{"compound": "an O vacancy with added 2 F near the interface of amorphous Al2O3 on amorphous InGaZnO4", "system": "1.4 Å into the amorphous Al2O3 from interface 2", "method": "r²SCAN", "remark": "one site in one model; a nearby site is lower; a lower state of another sort isn't counted; a lower structure may be missing; not checked against measurements", "BE (positive if bound) vs. 2 separate interstitial F 4.2 Å into a-Al2O3, E_F set at the a-InGaZnO4 VBM [eV]": 2.25, "energy gained by binding 2 separate interstitial F atoms from 4.2 Å into a-Al2O3 (positive if bound), E_F at the middle of the a-InGaZnO4 band gap [eV]": 2.25, "binding energy (positive if bound) relative to 2 separate atoms of interstitial F 4.2 Å into the amorphous Al2O3, Fermi level at the CBM of amorphous InGaZnO4 [eV]": 2.25}